Computed values

optB88-vdW//r2SCAN+rVV10 run on clean (110) surface of tungsten, reaction nPrCOOH → C4H7O2* + H* (by C-H scission; nPrCOOH = butanoic acid), 1.13 nm² cell (remark: not checked against measurements) finished: adsorbed-product state energy with respect to the isolated reactants (with annealing of the surface) = -1.94 eV
r2SCAN+rVV10 run on Si0.5Ge0.5(100)-(2×1), with one Cl on each dimer atom, etch step (*Ge)SiCl3 + *Ge-Cl → *Ge-*Ge + SiCl4(g), where the two that stay were already bonded before the step (SiCl4 leaving, with a neighbour's Cl; once the site has reacted with 2 HCl), at the Si that starts bonded to Cl at 2.03, Cl at 2.03, Cl at 2.04 and Ge at 2.43 Å, whose 2.43 Å bond breaks, 1.22 nm² cell (remark: not checked against measurements; includes the strain of a crowded layer; one random arrangement of the alloy) finished: reaction energy (to the separated products, at the best site found) = 0.51 eV
r2SCAN+rVV10 run on amorphous Si3N4, surface groups: 4.3 NH2/nm² + 4.3 NH/nm², reaction Mo(CO)6 → Mo(CO)5* + CO at a full inhibitor layer of HCOOH (bound by HCOOH + NH2* → CHO2* + NH3; 4.3 per nm²), 1.16 nm² cell (remark: not checked against measurements; its edge-sharing tetrahedra may be unusually reactive; one patch of a glass that a learned potential made; the slab has a lower form) finished: energy of the adsorbed products relative to the separated reactants = 0.51 eV
r2SCAN+rVV10//rev-vdW-DF2 run on the reaction CH3CN* → CH2CN* + H* on Mo(110) (remark: not checked against measurements) finished: ΔEr (each adsorbed species calculated separately) = 0.18 eV
r2SCAN+rVV10//rev-vdW-DF2 run on reaction Rh(EtCp)(chd)* + O* → Rh(cyclo[CH2CHCHCHCHCH])(EtCp)* + OH* on Rh(111), chd: 1,3-cyclohexadiene (remark: this method puts whole depositions too far uphill; the slab's lower magnetic state isn't used) finished: ΔEr (each adsorbed species calculated separately) = -2.30 eV
optB88-vdW//rev-vdW-DF2 run on the reaction CH2CHC* → CHCHC* + H* on Si-terminated ZrSi2(021) (axes c < a < b) (remark: not checked against measurements) finished: ΔEr (each adsorbed species calculated separately) = -0.51 eV
r2SCAN+rVV10//rev-vdW-DF2 run on surface dissociation step SiF3I* + * → SiF2I* + F* on Co/Si-terminated CoSi(100) (remark: not checked against measurements; the slab's lower magnetic state isn't used) finished: ΔEr (each adsorbed species calculated separately) = -0.96 eV
optB88-vdW//r2SCAN+rVV10 run on amorphous Al2O3 with 7.2 OH per nm², carrying the product of Mo(C6H6)2 → Mo(C6H6)* + C6H6, reaction Mo(C6H6)* + H2 → Mo(H2)* + C6H6 (with the co-reactant's H-H bond parted), 1.11 nm² cell (remark: not checked against measurements; its electronic state is in doubt; one patch of a glass that a learned potential made; the adsorbed product is no minimum; the precursor's own reaction is doubtful; the slab has a lower form) finished: energy of the adsorbed products relative to the separated reactants = 0.68 eV, energy required to desorb the gaseous product = 0.80 eV
RPBE//rev-vdW-DF2 run on dissociation of adsorbed SiF2I into adsorbed SiFI and adsorbed F on the Ru/Si-terminated (110) surface of CsCl-type RuSi (remark: not checked against measurements) finished: ΔEr (each adsorbed species calculated separately) = 0.89 eV
rev-vdW-DF2 run on the reaction Al(CH3CH(CH2)CH3)3I* + ScI2* → Al(CH3CH(CH2)CH3)2I* + Sc(CH3CH(CH2)CH3)I2* on Al/Sc-terminated Al3Sc(111) (remark: this method puts whole depositions too far uphill; an adsorbate has partly split) finished: ΔEr (each adsorbed species calculated separately) = -0.88 eV
optB88-vdW//rev-vdW-DF2 run on CHCHCHCHCHC* → CHCHCH* + CHCHC* on Si-terminated tetragonal MoSi2(112) (remark: not checked against measurements) finished: ΔEr (each adsorbed species calculated separately) = 0.00 eV
optB88-vdW//rev-vdW-DF2 run on AlH(CH3)2Cl + Ti(CH3)Cl2 → Ti(CH3)2Cl2 + AlH(CH3)Cl reaction with all species adsorbed on Al-terminated Al3Ti(110) (remark: this method puts whole depositions too far uphill) finished: ΔEr (each adsorbed species calculated separately) = -0.39 eV
RPBE//rev-vdW-DF2 run on surface dissociation step CHNH* + * → HCN* + H* on Al/Ni-terminated NiAl(110) (remark: not checked against measurements) finished: ΔEr (each adsorbed species calculated separately) = 0.29 eV
rev-vdW-DF2//r2SCAN+rVV10 run on amorphous HfO2 surface with an OH density of 6.7 nm⁻², reaction [C2H5O]* + HfI4 → I* + [C2H5O]HfI3 at a full inhibitor layer of ethanol (bound by EtOH + OH* → C2H5O* + H2O; 5.9 per nm²), less one molecule per cell,, 1.19 nm² cell (remark: not checked against measurements; one patch of a glass that a learned potential made) finished: E(separated products) − E(separated reactants) = -0.50 eV
RPBE//rev-vdW-DF2 run on splitting of adsorbed cyclo[CH(SiCl3)CHCHCHCH] into adsorbed Cp and adsorbed SiCl3 on the Co/Si-terminated (110) facet of CoSi2 (remark: not checked against measurements) finished: ΔEr (each adsorbed species calculated separately) = -0.28 eV
rev-vdW-DF2//r2SCAN+rVV10 run on clean (0001) surface of ruthenium, reaction Ti(NMe2)4 → Ti(NMe2)3* + NMe2* (Ti(NMe2)4 = tetrakis(dimethylamido)titanium) at a full inhibitor layer of acetylacetone (enol) (bound by Hacac → C5H7O2* + ½ H2; 2.5 per nm²), 1.57 nm² cell (remark: not checked against measurements; the inhibitors move aside, over an unknown barrier) finished: energy of the adsorbed products relative to the separated reactants = 0.69 eV